Calculated properties

Q: What does PBE0-D3(BJ) on r²SCAN+rVV10 geometries give for one Ne atom in SiO2 glass of ordinary density modelled by the bond-switching method (lowest-energy site in one cell, centered 3.11 Å from the nearest atom of the pristine glass, shortest contact Ne–O 3.11 Å) (remark: not checked against measurements; the glass is a bond-switching model)?
A: The energy of solution from the gas phase (negative if energetically favourable) is -0.09 eV.

Task: estimate the ωB97M-V/SMD//B3LYP-D4 result for NH3-mediated In–As bond hydrolysis in In(OH)2(H2O)–AsH2 (InAs cluster model) in water (3 further explicit waters, etchant at 1 mol/L, an alternative to the lowest path found, hydrolysis) (remark: this method missed its lab check; the metal has fewer neighbors than in many solids, so may react far more easily than its film; the metal may hold too few waters; ωB97M-V's barriers on metals are below measured ones).
Answer: maximum Gibbs energy rise from the reactants or any minimum to a later transition state at 25 °C 118.1 kJ mol⁻¹

Q: What does HSE06 give for H_i near the SiO2/4H-SiC interface, polar (0001) and (000-1) faces (1.0 Å into the 4H-SiC from interface 1, the Si face, (0001), of 4H-SiC against SiO2, bonded to 1 C + 1 Si at charge +1, bonded to 3 Si at charge -1, Fermi level at the VBM of 4H-SiC, against H2 molecules) (remark: one site in one model; not checked against measurements)?
A: The E^f (q = +1) is 0.33 eV and the E^f (q = 0) is 2.83 eV.

Task: estimate the LAK on r²SCAN geometries result for an O atom (bonded to 2 In and 2 Zn; 3.56 Å from the defect) at interstitial H (charge +1; as a hydroxyl; nearest metals Zn at 2.1 Å, Zn at 2.4 Å, In at 2.6 Å, In at 2.7 Å and Zn at 2.7 Å) in amorphous In-Zn oxide (In:Zn = 1:3) (remark: such values missed their lab check; a learned potential made the glass; includes a lasting rearrangement of the glass).
Answer: nuclear quadrupole coupling constant C_Q of ¹⁷O 2.83 MHz

Q: What does PW6B95-D3(BJ)//ωB97X-D3(BJ) give for the gas-phase reaction Ru(EtCp)2 + Si(OH)(NH2)3 → Ru(OSi(NH2)3)(EtCp) + EtCpH (second reactant: a molecular model of a silanol on nitride; surface modeled: silicon nitride; EtCpH: 1-ethylcyclopentadiene) (remark: not checked against measurements; the new group bends back onto the metal, which a surface may not allow)?
A: The reaction enthalpy ΔHr (298 K) is 201.7 kJ mol⁻¹.

Task: estimate the optB88-vdW//rev-vdW-DF2 result for O loss from MoO2I* to give MoOI* and O* on the Si-terminated (10-11) facet of hexagonal-phase MoSi2 (remark: the same calculation in rev-vdW-DF2 missed its lab check; no saddle, as the path falls straight to the products).
Answer: proposed-path barrier height above the adsorbed initial state 0.83 eV

Task: estimate the r²SCAN result for an In atom (with a share of the trapped electrons; neighbours O at 2.06, 2.11 and 2.14 Å; nearest metal In at 2.87 Å; 2.76 Å from the defect) at an O vacancy (charge 0; the missing O was bonded to 3 In and 1 Ga; nearest metals In at 2.2 Å, Ga at 2.2 Å, In at 2.4 Å, In at 2.8 Å and In at 3.0 Å) in InGaZnO4 (amorphous, low density, 5.53 g/cm³) (remark: such values missed their lab check, which had only other elements; a learned potential made the glass).
Answer: nuclear quadrupole interaction constant C_Q(¹¹⁵In) -232 MHz and quadrupole asymmetry parameter η 0.56

Q: What does r²SCAN give for an O atom (bonded to 3 In and 1 Zn; 3.48 Å from the defect) at interstitial H (charge -1; as a hydroxyl; nearest metals In at 2.6 Å, In at 2.6 Å, In at 2.6 Å, In at 2.7 Å and In at 3.4 Å) in amorphous In-Ga-Zn oxide (In:Ga:Zn = 10:1:1) (remark: not checked against measurements; a learned potential made the glass; it may ionize in a larger cell; metals trap two of the electrons, and in HSE06 such forms are almost never as stable as charge +1; without the cell's charged background, about 0.2 eV higher per unit of positive charge; with the core hole its sign may differ)?
A: The initial-state O 1s core-level binding energy shift relative to the O average in the defect-free film is 0.43 eV and the ΔEB(O 1s, initial state) with respect to the same site in the defect-free cell is -0.06 eV.

Task: estimate the transition-state theory on optB88-vdW//r²SCAN+rVV10 result for the reaction N-H* + HfCl4 → N-HfCl3* + HCl at a full inhibitor layer of benzotriazole (bound by benzotriazole + NH2* → C6H4N3* + NH3; 3.4 per nm²) on amorphous Si3N4, surface groups: 4.3 NH2/nm² + 4.3 NH/nm² (1.16 nm² periodic slab, gas held at 10 Pa) (remark: not checked against measurements; from a constrained structure, not a true saddle; its edge-sharing tetrahedra may be unusually reactive; one patch of a glass that a learned potential made; the slab has a lower form; with estimated vibrations).
Answer: decadic logarithm of the rate coefficient in s⁻¹ for reaction out of the adsorbed state at 250 °C -7.2

Task: estimate the DD-PBE0 on HSE06 geometries result for S on O's site in monoclinic HfO2 (P21/c) (charge -1, spin 1/2, on the O site with 3 Hf at a mean 2.08 Å, about C1 symmetry, nucleus: S with 3 Hf at 2.37 to 2.52 Å and 2 O at 2.66 to 2.70 Å, part of the defect, 2.39 Å from the atom with the most spin) (remark: the isotropic part lacks core polarization).
Answer: ³³S hfcc a_iso -3.54 MHz and b(³³S) [A∥ = a + 2b] -0.20 MHz

Q: What does transition-state theory with Eckart tunneling on ωB97M-V//ωB97X-D3(BJ) give for the gas-phase oxidative addition MoCp2 + SiH2Cl2 → Mo(SiH2Cl)Cp2Cl (remark: this method missed its lab check on rates; needs a change of spin, so may be far slower; overstated, as the saddle lies below the reactants; may be far slower at low pressure)?
A: The log₁₀ k∞ at 100 °C (triplet PES, k∞ in cm³ molec⁻¹ s⁻¹) is -15.7, the log₁₀ k∞ at 200 °C (triplet PES, k∞ in cm³ molec⁻¹ s⁻¹) is -15.6, the log₁₀ k∞ at 300 °C (triplet PES, k∞ in cm³ molec⁻¹ s⁻¹) is -15.4 and the log₁₀ k∞ at 400 °C (triplet PES, k∞ in cm³ molec⁻¹ s⁻¹) is -15.3.

Q: What does PBEsol ΔSCF on r²SCAN+rVV10 geometries give for a C atom (in C2H4O2; bonded to 3 H and C) of reacted acetic acid (inserted into a surface Ge-Si bond) on Si0.5Ge0.5(100), with OH on each dimer's Si and H on its Ge, on alternate sides of the row (coverage 0.82 per nm²) (remark: not checked against measurements; one random arrangement of the alloy; other products may be lower)?
A: The ΔEB(C 1s) relative to C coordinated by 3 H and one C in AcOH gas is -2.18 eV.